Calculated properties

orthorhombic Zr5Ge2Sb in Fmmm, neutral zirconium on the germanium site, 32-atom cell / DFT-r2SCAN / average displacement of first-nearest-neighbor atoms away from the defect site: 0.068 Å / maximum atomic displacement in the host lattice: 0.155 Å
Na4NiTeO6 in P-1, neutral Na vacancy (site 5 of 5), 48-atom cell / DFT-HSE06 / average displacement of first-nearest-neighbor atoms away from the defect site: 0.085 Å / maximum atomic displacement in the host lattice: 0.409 Å